Computed values

InGaZnO4 quenched into the amorphous state at 270 K ps⁻¹, hydroxyl's O at interstitial H (charge +1)
functional: HSE06 on r2SCAN geometries
remark: such values missed their lab check; a learned potential made the glass; some sites include a lasting rearrangement of the glass
mean absolute nuclear quadrupole coupling constant C_Q of oxygen-17 across 36 sites: 5.61 MHz
minimum magnitude of the ¹⁷O quadrupolar coupling constant C_Q over 36 sites: 2.80 MHz
maximum magnitude of the ¹⁷O quadrupolar coupling constant C_Q over 36 sites: 7.21 MHz
standard deviation (1σ) of the magnitude of the ¹⁷O quadrupolar coupling constant C_Q over 36 sites: 0.95 MHz
mean absolute ¹⁷O NQCC (C_Q) for the 7 sites with a first coordination shell of 2 In and 1 Zn: 5.44 MHz

amorphous In-Ga oxide (In:Ga = 1:1), O atom (of those within 4 Å) whose 1s level changes most at interstitial H (charge -1)
functional: r²SCAN
remark: such values missed their lab check; a learned potential made the glass; some sites include a lasting rearrangement of the glass; most sites probably have a lower form
mean absolute ¹⁷O NQCC (C_Q) for the 4 sites with a first coordination shell of 2 In and 2 Ga: 2.97 MHz
mean absolute ¹⁷O NQCC (C_Q) for the 5 sites with a first coordination shell of 3 In and 1 Ga: 2.86 MHz
mean absolute ¹⁷O NQCC (C_Q) for the 11 sites with a first coordination shell of 1 In and 2 Ga: 5.01 MHz

amorphous In-Ga-Zn oxide (In:Ga:Zn = 10:1:1), O atom (of those within 4 Å) whose 1s level changes most at interstitial H (charge -1)
functional: HSE06 on r2SCAN geometries
remark: such values missed their lab check; a learned potential made the glass; some sites aren't minima in HSE06; some sites include a lasting rearrangement of the glass; most sites probably have a lower form
mean absolute nuclear quadrupole coupling constant C_Q of oxygen-17 across 28 sites: 3.57 MHz
minimum magnitude of the ¹⁷O quadrupolar coupling constant C_Q over 28 sites: 0.86 MHz
maximum magnitude of the ¹⁷O quadrupolar coupling constant C_Q over 28 sites: 5.90 MHz
standard deviation (1σ) of the magnitude of the ¹⁷O quadrupolar coupling constant C_Q over 28 sites: 1.49 MHz
size of the quadrupole coupling C_Q of ¹⁷O, mean over the 10 sites where it's bonded to 3 In: 4.54 MHz
mean absolute ¹⁷O NQCC (C_Q) for the 6 sites with a first coordination shell of 3 In and 1 Ga: 2.84 MHz